triclinic cupric tungstate, Y replacing W, 1 in 4; r²SCAN (remark: not the ground state; doubtful: two programs disagree under PBEsol); total spin magnetic moment of the cell 3 Bohr magnetons
tantalum dioxide fluoride (TaO2F) [Imma], neutral vacancy on the Ta sublattice, 32-atom cell; GGA-PBEsol (remark: doubtful: the cell isn't fully relaxed); total spin magnetic moment of the cell 1 Bohr magnetons; largest on-site spin moment 0.578 Bohr magnetons
boron nitride (BN) [P-6m2], Au replacing B (site 1 of 2), 12.5% Au; rVV10 (remark: doubtful); total spin magnetic moment of the cell 0.389 Bohr magnetons; largest on-site spin moment 0.086 Bohr magnetons
delafossite CuAlO2 [R-3m], W substituting for Cu, 1 in 16; GGA-PBEsol (remark: doubtful: the cell isn't fully relaxed); total spin magnetic moment of the cell 3 Bohr magnetons; largest on-site spin moment 1.149 Bohr magnetons
monoclinic TaBiBa2O6, Ru replacing Bi, 1 in 4; BLYP; total spin magnetic moment of the cell 1 Bohr magnetons; largest on-site spin moment 0.701 Bohr magnetons
tetragonal barium tungsten oxide, Ag replacing W, 1 in 8; TASK; total spin magnetic moment of the cell 3 Bohr magnetons
Al3Fe4V [P4/mmm], In replacing Al (site 2 of 2), 1 in 12; r²SCAN (remark: doubtful); total spin magnetic moment of the cell 11.27 Bohr magnetons
ordered CuAlS1.5Te0.5 [C2], P replacing S (site 1 of 2), 1 in 12; GGA-PBEsol (remark: doubtful); total spin magnetic moment of the cell 0.222 Bohr magnetons; largest on-site spin moment 0.043 Bohr magnetons